Calculated properties

tetragonal Ba2FeTaO6 (P4/mmm, No. 123), -3% equibiaxial strain in (001), other strain components zero; vdW-DF-cx (remark: not the ground state); calculated band gap: 0.00 eV
hexagonal Rb2CdHfSe4 (P-6m2, No. 187), +1.5% equibiaxial strain in (0001), other strain components zero; rev-vdW-DF2; calculated band gap: 0.00 eV